{"compound": "TiAuAl₂", "space_group": "P4/mmm", "method": "MACE-MPA-0 (machine-learned potential)", "volume [Å3/atom]": 15.7}
{"compound": "SrLaAgAl", "space_group": "F-43m", "method": "r2SCAN-L", "density of states within about 0.2 eV of the Fermi energy [states/eV per atom]": 0.758, "mean magnitude of the group velocity on the Fermi surface [10⁵ m/s]": 3.834}
{"compound": "TiRh", "space_group": "Cmcm", "system": "lattice parameters set to VRh values", "method": "r2SCAN+SOC", "density of states within about 0.4 eV of the Fermi energy [states/eV per atom]": 0.821}
{"compound": "Sc₂CdGa", "space_group": "Fm-3m", "method": "DFT-LDA", "lowest zone-centre optic mode frequency (negative when imaginary) [cm^-1]": 133.4}
{"compound": "ZrSn₂S₄Se₂", "space_group": "Cm", "system": "ε_biax = +1.5% in the (010) plane", "method": "rVV10", "remark": "without LO-TO splitting", "ω_max(Γ) [cm^-1]": 306}
{"compound": "CaCuO₂", "space_group": "P4/mmm", "system": "ε_biax = +3% in the (100) plane", "method": "PET-OMAD-S (machine-learned potential)", "lowest zone-centre optic mode frequency (negative when imaginary) [cm^-1]": 45.90}
{"compound": "In₄BiSb₃", "space_group": "P-43m", "system": "uniaxial strain ε = +1.6% along [001]", "method": "DFT (PBEsol)", "lowest zone-centre optic mode frequency (negative when imaginary) [cm^-1]": 29.57}
{"compound": "Al₃BN₂P₂", "space_group": "P-4m2", "method": "rMGGAC", "remark": "doubtful", "me* [m_0]": 0.37}
{"compound": "ZnZrF₆", "space_group": "R-3", "system": "uniaxial strain ε = -0.8% along [0001]", "method": "r2SCAN meta-GGA", "energy relative to the unstrained structure [meV atom⁻¹]": 0.048, "uniaxial stress (+ tensile, − compressive) [GPa]": 0.094}
{"compound": "Cs4TeSeS4", "space_group": "Cm", "method": "SCAN+rVV10", "volume [Å3/atom]": 35.0}
{"compound": "Ti₂MoNi", "space_group": "P4/mmm", "method": "r2SCAN meta-GGA", "bulk modulus B0 [GPa]": 171}
{"compound": "CaAuO₂", "space_group": "C2/m", "method": "r2SCAN meta-GGA", "hole conductivity effective mass (directional harmonic mean) [m_0]": 0.633}
{"compound": "InGa₃AsSb₃", "space_group": "Cm", "method": "DFT (PBEsol)", "remark": "without LO-TO splitting", "ω_max(Γ) [cm^-1]": 176}
{"compound": "LiZrIrPb", "space_group": "F-43m", "method": "vdW-DF-cx", "hole conductivity effective mass (directional harmonic mean) [m_0]": 0.623}
{"compound": "ScPdGa", "space_group": "Cmcm", "method": "DFT (PBEsol)", "calculated band gap [eV]": 0.00}
{"compound": "Cs₂Li₂ThO₄", "space_group": "C2/m", "method": "DFT (PBEsol)", "remark": "without LO-TO splitting", "ω_max(Γ) [cm^-1]": 553}
{"compound": "HfFeS₂", "space_group": "P-31m", "method": "r2SCAN meta-GGA", "remark": "not the ground state", "formation energy [eV per atom]": -0.98}
{"compound": "RbPt₂Se₃", "space_group": "R-3m", "method": "PET-OMat-S (machine-learned potential)", "formation energy [eV per atom]": -0.66}
{"compound": "RuRhPt2", "space_group": "P4/mmm", "method": "r2SCAN meta-GGA", "formation energy [eV per atom]": 0.04}
{"compound": "Au₄ZnGe₂", "space_group": "P4/mmm", "method": "PET-OMat-S (machine-learned potential)", "C44 [GPa]": 9.40, "Poisson's ratio (Hill)": 0.452, "polycrystalline longitudinal sound velocity [km/s]": 2.791, "transverse elastic wave velocity in the polycrystal [km/s]": 0.824, "ΘD (elastic) [K]": 105.1}
{"compound": "Cs₂LiOCl", "space_group": "P4/mmm", "method": "DFT (PBEsol)", "formation energy [eV per atom]": -1.58}
{"compound": "L12 Pt₃Ag", "space_group": "Pm-3m", "method": "DFT-LDA", "mean magnitude of the group velocity on the Fermi surface [10⁵ m/s]": 4.454}
{"compound": "SnVAsO₆", "space_group": "P312", "method": "DFT (PBEsol)", "remark": "not the ground state; without LO-TO splitting", "ω_max(Γ) [cm^-1]": 585}
{"compound": "PdAgO₂", "space_group": "Pmna", "method": "DFT-LDA", "volume [Å3/atom]": 12.9}
{"compound": "YScAgIn", "space_group": "F-43m", "method": "r2SCAN meta-GGA", "volume [Å3/atom]": 23.4}
{"compound": "ZrCrN", "space_group": "P4/nmm", "method": "MACE-MPA-0 (machine-learned potential)", "C44 [GPa]": 83.21, "Poisson's ratio (Hill)": 0.290, "polycrystalline longitudinal sound velocity [km/s]": 7.422, "transverse elastic wave velocity in the polycrystal [km/s]": 4.036, "ΘD (elastic) [K]": 577.8}
{"compound": "BeCdSe₂", "space_group": "Cm", "method": "mBEEF", "me* [m_0]": 0.19}
{"compound": "InGa₅As₆", "space_group": "P3m1", "method": "MACE-MPA-0+D3(BJ) (machine-learned potential)", "formation energy [eV per atom]": -0.28}
{"compound": "Pb3SnS3Se", "space_group": "R3m", "method": "DFT (PBEsol)", "volume [Å3/atom]": 25.8}
{"compound": "YAlN₂", "space_group": "P3m1", "method": "PET-OMat-S (machine-learned potential)", "Hill-averaged shear modulus GH [GPa]": 41.00, "E_VRH [GPa]": 111.2, "C11 [GPa]": 181.8, "C12 [GPa]": 94.21, "C13 [GPa]": 103.6, "C33 [GPa]": 197.6}
{"compound": "CaScSe₂", "space_group": "P4/mmm", "method": "HSE06 hybrid DFT", "remark": "doubtful: it includes the strain energy of another functional's geometry", "formation energy [eV per atom]": -1.89}
{"compound": "Na₂BrCl", "space_group": "P4/nmm", "system": "superlattice period 4 + 4", "method": "PET-OMAD-S+D3(BJ) (machine-learned potential)", "volume [Å3/atom]": 22.8}